{"formula": "F adsorbed on clean cubic TaN(100), coverage 15.6 nm⁻²", "case": "removal of one surface atom as TaF(g), 0.77 nm² cell", "xc": "r2SCAN+rVV10", "remark": "not checked against measurements; a rebuilt layer, which a real surface needn't reach; an upper bound; r2SCAN+rVV10's magnetism here may be an artefact; the slab may be too thin; the starting surface has a lower form", "removal energy (at the easiest site found, with any ligands taken from the surface) [eV]": 8.22}
{"formula": "Si(110), with one H on each top Si atom, after replacing 4.8 H per nm² by I", "case": "removal of one surface atom as SiI2(g), 1.25 nm² cell", "xc": "RPBE//r2SCAN+rVV10", "remark": "not checked against measurements; an upper bound", "removal energy (at the easiest site found, with any ligands taken from the surface) [eV]": 2.60}
{"formula": "F-containing a-Al2O3 with 7.2 HF/nm² adsorbed (rearranged structure)", "case": "removal of one surface atom as AlF3(g), 1.11 nm² cell", "xc": "RPBE//r2SCAN+rVV10", "remark": "not checked against measurements; a rebuilt layer, which a real surface needn't reach; an upper bound; one patch of a glass that a learned potential made", "removal energy (at the easiest site found, with any ligands taken from the surface) [eV]": 1.63}
{"formula": "C(100)-(2×1):H diamond, one H per dimer atom, loaded with 3.0 adsorbed HF per nm²", "case": "removal of one surface atom as CH2(g), 1.01 nm² cell", "xc": "RPBE//r2SCAN+rVV10", "remark": "not checked against measurements; a rebuilt layer, which a real surface needn't reach; an upper bound", "removal energy (at the easiest site found, with any ligands taken from the surface) [eV]": 5.03}
{"formula": "rearranged form of bare β-Si3N4(0001), after adsorbing 9.3 H per nm²", "case": "removal of one surface atom as NH3(g), 1.50 nm² cell", "xc": "RPBE//r2SCAN+rVV10", "remark": "not checked against measurements; a rebuilt layer, which a real surface needn't reach; an upper bound", "removal energy (at the easiest site found, with any ligands taken from the surface) [eV]": 4.24}
{"formula": "initially bare hexagonal La2O3(0001) after adsorption of 5.8 HF per nm²", "case": "removal of one surface atom as H2O(g), 1.20 nm² cell", "xc": "HSE06//r2SCAN+rVV10", "remark": "not checked against measurements; a rebuilt layer, which a real surface needn't reach; an upper bound", "removal energy (at the easiest site found, with any ligands taken from the surface) [eV]": 2.13}
{"formula": "clean p(2×2)-reconstructed Ge(100) surface with asymmetric (buckled) dimers after uptake of 9.4 I atoms/nm²", "case": "removal of one surface atom as GeI2(g), 1.28 nm² cell", "xc": "RPBE//r2SCAN+rVV10", "remark": "not checked against measurements; a rebuilt layer, which a real surface needn't reach; an upper bound", "removal energy (at the easiest site found, with any ligands taken from the surface) [eV]": 0.13}
{"formula": "initially adsorbate-free anatase TiO2(001) with 5.5 × 10¹⁴ O atoms/cm² replaced, 2 Cl for each O", "case": "removal of one surface atom as TiCl4(g), 1.28 nm² cell", "xc": "RPBE//r2SCAN+rVV10", "remark": "not checked against measurements; a rebuilt layer, which a real surface needn't reach; an upper bound; the starting surface has a lower form", "removal energy (at the easiest site found, with any ligands taken from the surface) [eV]": -1.44}
{"formula": "OH/H2O-terminated GaN(0001) (3:1, one ligand on every top Ga) after HF adsorption at 1.9 nm⁻²", "case": "removal of one surface atom as NH3(g), 1.05 nm² cell", "xc": "rev-vdW-DF2//r2SCAN+rVV10", "remark": "not checked against measurements; a rebuilt layer, which a real surface needn't reach; an upper bound; the polar slab has an unscreened field; the starting surface has a lower form", "removal energy (at the easiest site found, with any ligands taken from the surface) [eV]": 1.14}
{"formula": "rearranged form of bare C54-TiSi2(001), after adsorbing 0.6 N per nm²", "case": "removal of one surface atom as Ti(g), 1.57 nm² cell", "xc": "RPBE//r2SCAN+rVV10", "remark": "not checked against measurements; a rebuilt layer, which a real surface needn't reach; an upper bound", "removal energy (at the easiest site found, with any ligands taken from the surface) [eV]": 6.57}
{"formula": "I-covered TiN(100) at a coverage of 8.4 I atoms/nm², starting from the clean surface", "case": "removal of one surface atom as TiI(g), 0.71 nm² cell", "xc": "r2SCAN+rVV10", "remark": "not checked against measurements; an upper bound", "removal energy (at the easiest site found, with any ligands taken from the surface) [eV]": 6.94}
{"formula": "restructured bare (001) surface of monoclinic ZrO2 following uptake of 2.8 HF per nm²", "case": "removal of one surface atom as H2O(g), 1.07 nm² cell", "xc": "HSE06//r2SCAN+rVV10", "remark": "not checked against measurements; a rebuilt layer, which a real surface needn't reach; an upper bound", "removal energy (at the easiest site found, with any ligands taken from the surface) [eV]": 1.75}